r²SCAN predicts that KNa2IrN2 [Pnnm, #58] has a calculated direct gap E_g,dir with spin-orbit coupling included of 2.41 eV.
r²SCAN predicts that Hg2ZnO2(SeO4) [P-1, #2] has a calculated direct gap E_g,dir with spin-orbit coupling included of 1.81 eV.
r²SCAN gives CaBiVO5 [P-1, #2] a calculated direct gap E_g,dir with spin-orbit coupling included of 3.10 eV.
r2SCAN+rVV10 predicts that Ca2Bi10O17 [P1, #1] has a calculated direct gap E_g,dir with spin-orbit coupling included of 2.64 eV.
r2SCAN+rVV10 gives NaBaTaS4 [P21/c, #14] a calculated direct gap E_g,dir with spin-orbit coupling included of 2.94 eV.
r²SCAN gives Na3Bi(BO3)(PO4) [P21/m] a calculated direct gap E_g,dir with spin-orbit coupling included of 3.75 eV.
r²SCAN predicts that CsBa2Ta3O10 [P4/mmm, #123] has a calculated direct gap E_g,dir with spin-orbit coupling included of 2.78 eV.
r²SCAN predicts that Pb2BiVO6 [Pnma, #62] has a calculated direct gap E_g,dir with spin-orbit coupling included of 2.77 eV.